Relaxed structures from a DFT study of B on Ga's site next to interstitial Li in GaN (P63mc)

They can include metastable forms, forms that only their symmetry keeps from distorting, and reference structures, such as a clean host or a free molecule. Many lattices were held, and may come from another functional. Learned potentials proposed many of the starting structures, and made any amorphous part.

A supercell with the defect (1 B, 35 Ga, 1 Li and 36 N atoms, charge +1), relaxed in r2SCAN:
73
Lattice="-7.9599 2.7574 5.1846 7.9599 -2.7574 5.1846 4.7759 8.2721 5.1846" pbc="T T T"
N 0.021 1.825 1.981
Ga -1.598 0.909 2.564
Ga 1.641 0.943 2.636
N 6.354 -1.788 4.542
N -1.601 0.899 4.522
N -3.193 3.681 4.501
N 1.823 1.058 4.642
N 4.545 1.053 4.623
N 3.172 3.412 4.642
N 0.005 3.673 4.552
Ga -0.035 1.797 5.1
B 3.244 1.796 5.121
Ga 1.607 4.648 5.103
Ga 4.735 -0.869 5.183
Ga -3.19 1.853 5.183
Ga 6.293 1.861 5.197
Ga 4.749 4.533 5.194
Ga -1.608 4.59 5.187
Ga 3.192 7.381 5.178
Li 1.689 2.7 6.233
N 3.198 1.828 6.911
N 4.775 -0.922 7.127
N 0.055 1.848 7.096
N 6.366 1.843 7.139
N -3.167 1.865 7.148
N 1.602 4.541 7.1
N -4.777 4.597 7.101
N 4.806 4.608 7.143
N 7.972 4.597 7.132
N 0.013 7.327 7.137
N 3.187 7.34 7.129
N -1.622 4.588 7.154
N 6.384 7.377 7.158
Ga 4.76 0.926 7.722
Ga 9.569 3.689 7.748
Ga -1.568 0.94 7.766
Ga 1.63 0.853 7.776
Ga 7.954 0.921 7.769
Ga -3.23 3.701 7.813
Ga -0.043 3.693 7.81
Ga 3.255 3.677 7.776
Ga 6.39 3.68 7.787
Ga -4.776 6.383 7.821
Ga -1.595 6.436 7.776
Ga 1.605 6.402 7.767
Ga 4.795 6.45 7.78
Ga 7.977 6.435 7.771
Ga 0.018 9.165 7.784
N 1.592 0.91 9.711
N 3.185 3.676 9.712
N 6.37 3.676 9.742
N 9.573 3.695 9.704
N -1.597 6.437 9.725
N 1.598 6.413 9.725
N 7.971 6.432 9.722
N 4.814 6.472 9.738
N -3.204 9.157 9.741
N 0.005 9.186 9.738
N -0.052 3.683 9.751
Ga 0.006 1.838 10.383
Ga 3.186 1.834 10.354
Ga 1.581 4.582 10.379
Ga 4.781 4.61 10.381
Ga 7.962 4.599 10.37
Ga 0.001 7.342 10.364
Ga 3.189 7.336 10.366
Ga 6.424 7.401 10.378
Ga -1.597 10.092 10.381
N 1.609 4.584 12.346
N 4.754 4.58 12.343
N 6.381 7.315 12.326
N 3.202 7.37 12.317
Ga 4.774 6.42 12.968

A supercell with the defect (1 B, 35 Ga, 1 Li and 36 N atoms, charge +1), relaxed in HSE06:
73
Lattice="-7.9599 2.7574 5.1846 7.9599 -2.7574 5.1846 4.7759 8.2721 5.1846" pbc="T T T"
N 0.021 1.825 1.981
Ga -1.597 0.91 2.563
Ga 1.642 0.944 2.634
N 6.354 -1.79 4.543
N -1.597 0.902 4.523
N -3.194 3.682 4.5
N 1.824 1.06 4.645
N 4.546 1.053 4.624
N 3.172 3.411 4.644
N 0.004 3.674 4.551
Ga -0.034 1.801 5.102
B 3.24 1.799 5.128
Ga 1.604 4.645 5.103
Ga 4.734 -0.87 5.183
Ga -3.19 1.853 5.181
Ga 6.293 1.862 5.196
Ga 4.751 4.532 5.195
Ga -1.609 4.591 5.186
Ga 3.192 7.378 5.178
Li 1.691 2.7 6.237
N 3.197 1.828 6.904
N 4.775 -0.923 7.128
N 0.054 1.85 7.097
N 6.366 1.843 7.139
N -3.167 1.865 7.148
N 1.601 4.54 7.101
N -4.777 4.596 7.1
N 4.806 4.608 7.145
N 7.972 4.597 7.133
N 0.012 7.327 7.138
N 3.187 7.34 7.13
N -1.622 4.588 7.155
N 6.384 7.377 7.159
Ga 4.761 0.925 7.719
Ga 9.569 3.688 7.748
Ga -1.57 0.939 7.766
Ga 1.627 0.852 7.773
Ga 7.955 0.92 7.767
Ga -3.232 3.702 7.812
Ga -0.044 3.694 7.809
Ga 3.255 3.679 7.774
Ga 6.39 3.68 7.787
Ga -4.776 6.38 7.819
Ga -1.596 6.435 7.776
Ga 1.605 6.404 7.767
Ga 7.976 6.435 7.771
Ga 4.796 6.45 7.781
Ga 0.017 9.166 7.783
N 1.593 0.911 9.709
N 3.185 3.675 9.71
N 6.371 3.677 9.743
N 9.573 3.691 9.706
N -1.596 6.437 9.727
N 1.599 6.414 9.725
N 7.971 6.432 9.723
N 4.814 6.472 9.739
N -3.203 9.156 9.741
N 0.006 9.186 9.738
N -0.051 3.683 9.751
Ga 0.005 1.838 10.381
Ga 3.186 1.834 10.353
Ga 1.582 4.582 10.378
Ga 4.781 4.61 10.38
Ga 7.962 4.599 10.37
Ga 0.001 7.343 10.364
Ga 3.19 7.337 10.365
Ga 6.425 7.401 10.378
Ga -1.597 10.093 10.38
N 1.609 4.584 12.347
N 4.754 4.58 12.344
N 6.38 7.315 12.327
N 3.201 7.37 12.318
Ga 4.773 6.419 12.967

A supercell with the defect (1 B, 35 Ga, 1 Li and 36 N atoms, charge +1), relaxed in PBEsol:
73
Lattice="-7.9599 2.7574 5.1846 7.9599 -2.7574 5.1846 4.7759 8.2721 5.1846" pbc="T T T"
N 0.022 1.824 1.98
Ga -1.597 0.909 2.563
Ga 1.642 0.944 2.639
N 6.355 -1.789 4.542
N -1.601 0.899 4.521
N -3.194 3.682 4.499
N 1.826 1.059 4.646
N 4.545 1.053 4.626
N 3.173 3.408 4.646
N 0.004 3.674 4.551
Ga -0.036 1.796 5.1
B 3.24 1.798 5.138
Ga 1.607 4.649 5.101
Ga 4.736 -0.869 5.182
Ga -3.19 1.854 5.182
Ga 6.292 1.861 5.196
Ga 4.749 4.533 5.194
Ga -1.609 4.59 5.186
Ga 3.192 7.38 5.179
Li 1.681 2.705 6.242
N 3.201 1.826 6.893
N 4.775 -0.923 7.127
N 0.052 1.848 7.097
N 6.367 1.843 7.139
N -3.167 1.865 7.147
N 1.601 4.543 7.101
N -4.777 4.596 7.1
N 4.807 4.609 7.143
N 7.972 4.597 7.132
N 0.013 7.327 7.137
N 3.187 7.339 7.129
N -1.624 4.588 7.154
N 6.384 7.378 7.158
Ga 4.761 0.926 7.72
Ga 9.569 3.689 7.747
Ga -1.569 0.94 7.767
Ga 1.629 0.851 7.773
Ga 7.955 0.92 7.768
Ga -3.231 3.701 7.816
Ga -0.045 3.695 7.811
Ga 3.256 3.679 7.774
Ga 6.39 3.68 7.788
Ga -4.776 6.381 7.824
Ga -1.596 6.436 7.776
Ga 1.605 6.404 7.768
Ga 7.977 6.435 7.771
Ga 4.796 6.45 7.781
Ga 0.018 9.166 7.784
N 1.594 0.911 9.708
N 3.185 3.675 9.709
N 6.37 3.676 9.742
N 9.573 3.696 9.703
N -1.596 6.437 9.725
N 1.598 6.413 9.725
N 7.971 6.432 9.722
N 4.814 6.471 9.738
N -3.203 9.157 9.74
N 0.006 9.186 9.738
N -0.051 3.683 9.752
Ga 0.007 1.837 10.382
Ga 3.186 1.834 10.354
Ga 1.581 4.581 10.379
Ga 4.78 4.61 10.381
Ga 7.961 4.599 10.371
Ga 0.001 7.342 10.364
Ga 3.19 7.336 10.366
Ga 6.424 7.401 10.377
Ga -1.597 10.093 10.381
N 1.61 4.583 12.346
N 4.754 4.58 12.343
N 6.381 7.313 12.325
N 3.202 7.37 12.317
Ga 4.774 6.42 12.968

A supercell with the defect (1 B, 35 Ga, 1 Li and 36 N atoms, charge +1), relaxed in RPBE:
73
Lattice="-7.9599 2.7574 5.1846 7.9599 -2.7574 5.1846 4.7759 8.2721 5.1846" pbc="T T T"
N 0.024 1.822 1.983
Ga -1.598 0.908 2.561
Ga 1.643 0.943 2.644
N 6.355 -1.786 4.542
N -1.605 0.897 4.52
N -3.194 3.682 4.497
N 4.54 1.056 4.629
N 0.006 3.672 4.554
N 1.831 1.063 4.65
N 3.172 3.402 4.65
Ga -0.037 1.791 5.096
B 3.241 1.799 5.143
Ga 1.61 4.653 5.098
Ga 4.735 -0.865 5.18
Ga -3.191 1.855 5.183
Ga 6.29 1.86 5.195
Ga 4.746 4.532 5.193
Ga -1.608 4.588 5.188
Ga 3.193 7.384 5.178
Li 1.677 2.708 6.229
N 3.202 1.826 6.885
N 4.775 -0.923 7.127
N 0.054 1.847 7.096
N 6.368 1.843 7.139
N -3.165 1.867 7.148
N 1.601 4.542 7.1
N -4.777 4.597 7.099
N 4.808 4.609 7.143
N 7.972 4.597 7.131
N 0.014 7.326 7.137
N 3.187 7.338 7.129
N -1.624 4.586 7.155
N 6.384 7.38 7.159
Ga 4.76 0.926 7.719
Ga 9.57 3.69 7.745
Ga -1.567 0.941 7.767
Ga 1.632 0.852 7.771
Ga 7.955 0.92 7.77
Ga -3.232 3.702 7.82
Ga -0.044 3.694 7.811
Ga 3.256 3.675 7.772
Ga 6.391 3.68 7.789
Ga -4.776 6.38 7.829
Ga -1.596 6.436 7.775
Ga 1.606 6.401 7.768
Ga 7.978 6.436 7.769
Ga 4.796 6.45 7.781
Ga 0.019 9.165 7.784
N 1.594 0.911 9.707
N 3.184 3.675 9.708
N 6.37 3.676 9.744
N 9.573 3.7 9.701
N -1.598 6.437 9.724
N 1.598 6.411 9.725
N 7.971 6.432 9.721
N 4.815 6.473 9.739
N -3.204 9.156 9.741
N 0.005 9.187 9.739
N -0.053 3.683 9.753
Ga 0.008 1.837 10.384
Ga 3.186 1.834 10.354
Ga 1.581 4.579 10.38
Ga 4.779 4.611 10.381
Ga 7.961 4.6 10.371
Ga 0 7.341 10.363
Ga 3.189 7.334 10.365
Ga 6.424 7.405 10.376
Ga -1.598 10.093 10.381
N 1.611 4.583 12.348
N 4.751 4.58 12.344
N 6.381 7.312 12.325
N 3.203 7.372 12.317
Ga 4.774 6.42 12.968
